Simulation summary

r²SCAN with spin–orbit coupling predicts that electrons in Ag2SiSe3 (space group P21/c) has a Seebeck coefficient at 600 K (doping 1e+18 per cm³) of -364 μV/K, a Seebeck coefficient at 600 K (doping 1e+19 per cm³) of -179 μV/K and a Seebeck coefficient at 600 K (doping 1e+20 per cm³) of -61 μV/K.
HSE06 with spin–orbit coupling gives holes in RbVO₂(SO₄)·3H₂O (space group P2₁) (remark: The holes are so heavy that they may hop rather than move in bands, which the calculation assumes) a Seebeck coefficient at 600 K (doping 1e+18 per cm³) of 848 μV/K, a Seebeck coefficient at 600 K (doping 1e+19 per cm³) of 649 μV/K, a Seebeck coefficient at 600 K (doping 1e+20 per cm³) of 451 μV/K and a Seebeck coefficient at 600 K (doping 1e+21 per cm³) of 252 μV/K.